Ga2IBr (C2/m) was studied in rev-vdW-DF2 (remark: doubtful), where its effective mass of electrons equals 0.11 m_e.

SnZn3S2Se2 (Cmm2) was studied in PBEsol+D3 (remark: doubtful: the gap is so narrow that the bands may be inverted), where its effective mass of electrons equals 0.26 m_e.

Within GFN1-xTB (tight binding), MoW3S8 (Imm2) (-1.5% uniaxial strain along [100]) is found to have an effective mass of electrons of 0.82 m_e.

Within TASK, O2BrF (Cc) (remark: doubtful) is found to have an effective mass of electrons of 1.94 m_e.

Within SCAN, Li2GeI4 (I4/mmm) is found to have an effective mass of electrons of 0.13 m_e.

Within DFT (r2SCAN), 21H-silicon carbide (+2% biaxial strain in the (0001) plane, other dimensions held) is found to have an effective mass of electrons of 0.46 m_e. Experiment gives unstrained SiC (phase not stated) an electron mass of 0.6 m_e (mean value).

Within HSE06+D3, C4Br4S3 (P-1) (remark: doubtful) is found to have an effective mass of electrons of 1.81 m_e.

Within DFT (PBEsol), Zn7Se5Te2 (R3m) is found to have an effective mass of electrons of 0.08 m_e.

Ga5PAs2Sb2 (I-4m2) was studied in hybrid DFT (HSE06), where its effective mass of electrons equals 0.06 m_e.

Within HSE06+D3(BJ), C6H6N4O2 (P-1) (+2% biaxial strain in the (100) plane, other dimensions held) (remark: doubtful) is found to have an effective mass of electrons of 2.26 m_e.

RaBi2O6 (P-31m) (on the lattice of RaSb2O6) was studied in DFT (r2SCAN), where its effective mass of electrons equals 0.42 m_e.

Cu2ZnSiS3Te (P1) was studied in DFT (PBEsol), where its effective mass of electrons equals 0.20 m_e.

In2AlPAs2 (P3m1) (at 3 GPa) was studied in MS1, where its effective mass of electrons equals 0.08 m_e.

Within DFT (PBEsol), nickel selenite (Pnma) (remark: not the ground state; doubtful) is found to have an effective mass of electrons of 1.85 m_e.

Within r2SCAN+D3(BJ), CI2OS (P21/c) (remark: doubtful) is found to have an effective mass of electrons of 0.78 m_e.

KPH (P1) (-1.5% uniaxial strain along [100]) was studied in vdW-DF2, where its effective mass of electrons equals 0.47 m_e.

Within mBJ, Si3H12AlN (R3m) is found to have an effective mass of electrons of 1.34 m_e.

Within DFT (r2SCAN), Sr2As2O2S3 (C2/m) (remark: doubtful) is found to have an effective mass of electrons of 0.40 m_e.

C24H14N2O2Te2 (P21/c) was studied in HSEsol (remark: doubtful), where its effective mass of electrons equals 4.32 m_e.

Within r2SCAN+D3(BJ), In3Ga5Se5S3 (P3m1) (+1.5% biaxial strain in the (0001) plane) is found to have an effective mass of electrons of 0.15 m_e.

ZrSeHBr (R3m) was studied in rev-vdW-DF2, where its effective mass of electrons equals 0.72 m_e.

Within MS1, tantalum(V) oxybromide (Aem2) (remark: doubtful: the result may have an error that comes from the set-up or the analysis) is found to have an effective mass of electrons of 1.83 m_e.

Within hybrid DFT (HSE06), Li4OBr2 (I4/mmm) (-1% biaxial strain in the (110) plane) is found to have an effective mass of electrons of 0.42 m_e.

cadmium metaborate (I4/m) (-3.6% uniaxial strain along [001]) was studied in rev-vdW-DF2, where its effective mass of electrons equals 0.63 m_e.

Within hybrid DFT (HSE06), K5AgO2Se (P4/mmm) (-2% uniaxial strain along [001]) (remark: doubtful) is found to have an effective mass of electrons of 0.60 m_e.

Within SCAN+rVV10, CsSiS3 (P-1) is found to have an effective mass of electrons of 0.87 m_e.

Within r2SCAN+D3(BJ), C13H6F4O4Se (P212121) (remark: doubtful) is found to have an effective mass of electrons of 5.74 m_e.

Within DFT (PBEsol), Ga3Al5PAs7 (Pm) is found to have an effective mass of electrons of 0.13 m_e.

Within r2SCAN+D4, selenium monosulfide (P1) is found to have an effective mass of electrons of 0.87 m_e.

Within rev-vdW-DF2, boron nitride (Fmm2) (+1.5% shear strain between [100] and [010]) is found to have an effective mass of electrons of 0.47 m_e.

Within DFT (PBEsol), hexagonal WO3 (P6/mmm) (+2.25% shear strain between [1-100] and [0001]) is found to have an effective mass of electrons of 0.24 m_e. When unstrained WO3 (P21/c) is measured, the electron mass is 0.9 m_e (298 K, approximate value).

Within DFT (r2SCAN), K2Sb2SSe3 (P1) (at 4 GPa) (remark: doubtful) is found to have an effective mass of electrons of 0.30 m_e.